Calculated properties

| crystal | space group | system | method | remark | result |
|---|---|---|---|---|---|
| wurtzite beryllium monoxide | P63mc | diffusion of interstitial Hf, path: the lowest for long-range travel within one plane, charge +2 | r²SCAN | a rival form or path lies close; a doubtful electronic state; it may have changed its form; not checked against measurements | activation energy for migration under -2% biaxial strain in the (001) plane 2.407 eV |
| WSe2 monolayer | - | one impact of a neutral 35 eV Ar atom, normal incidence, impact parameter 0.51 Å to a topmost Se and 1.48 Å to W at 1.7 Å below the top, T = 0 K | RPBE on r2SCAN geometries | not checked against measurements; a longer run might end differently; one trajectory, not a mean | total-energy difference, final state (relaxed slab, departed species at rest) minus initial state (undisturbed slab, free projectile) 4.53 eV |
| wurtzite AlN | P63mc | Ca on Al's site next to Mg on Al's site, charge 0, spin 1, about Cs symmetry, nucleus: Ca with 4 N at 2.18 to 2.25 Å, part of the defect, 2.22 Å from the atom with the most spin | DD-PBE0 on HSE06 geometries | the ground state is unsure; the isotropic part lacks core polarization | A_iso(⁴³Ca) -22.4 MHz; anisotropic ⁴³Ca hyperfine constant b (A∥ = a + 2b) -3.51 MHz |
| polar Pca2₁ phase of Hf0.75Zr0.25O2 with 6.25 cat.% Al and compensating vacancies on 1.56% of O sites | - | fully relaxed at zero stress, one Hf23Zr7Al2O63 special quasirandom structure, uniform switching path that exchanges the polar and spacer layers | r2SCAN+rVV10 | not checked against measurements | ferroelectric switching barrier 45.7 meV per formula unit; energy of the switched state relative to the initial state, with the dopant sites unchanged 23.1 meV per formula unit; half of the polarisation reversal 2P_s along the c-axis 42.3 μC/cm² |
| O dangling bond (backed by one Si) with added H near the interface of SiO2 on Si0.5Ge0.5(001) strained to Si | - | 5.5 Å from interface 1 on the amorphous SiO2 side | HSE | one site in one model; a lower structure may be missing; this method missed its lab check | hydrogen binding energy referenced to the free atom (Fermi energy at the Si0.5Ge0.5 valence-band maximum, positive if favourable) 4.76 eV; binding energy relative to an isolated H atom with the Fermi level at midgap of Si0.5Ge0.5 (positive = bound) 4.39 eV; BE w.r.t. free H atom (positive = bound, EF at Si0.5Ge0.5 CB edge) 4.03 eV |
| MoF6 adsorbed on Si-terminated Mo3Si(110) precovered with 17.7 Mo per nm² | - | 1.35 nm² cell | RPBE//rev-vdW-DF2 | the same calculation in rev-vdW-DF2 missed its lab check on clean surfaces; it may split as it lands; it binds differently on the clean surface | E_ads − E_ads(clean surface), positive if weaker -2.80 eV |
| amorphous In-Zn oxide (In:Zn = 2:1) | - | In atom (bonded to 5 O; to 6 O without the defect; 3.43 Å from the defect) at an O vacancy (charge 0; the missing O was bonded to 3 In; nearest metals In at 1.9 Å, In at 2.0 Å, In at 2.5 Å, Zn at 3.0 Å and Zn at 3.1 Å) | r²SCAN | such values missed their lab check, which had only other elements; a learned potential made the glass | indium-115 quadrupolar coupling C_Q 234 MHz; EFG tensor asymmetry 0.69 |
| aqueous-phase hydrolysis of the Si-N linkage by H3O⁺ in the SiF3-NHBH2 cluster representing SiBN | - | extra explicit waters: 3, etchant: 1 M, mechanism: associative | r2SCAN-D4/SMD//B3LYP-D4 | this method missed its lab check; the change with temperature is unreliable; probably too high, as the hydronium must stay beside the bond; ωB97M-V's Si-N barriers are far below those from measured etch rates | per-bond log10 TST rate (rate in s⁻¹) for 1 M etchant at T = 80 °C -1.8; per-bond log10 TST rate (rate in s⁻¹) for 1 M etchant at T = 160 °C -0.8 |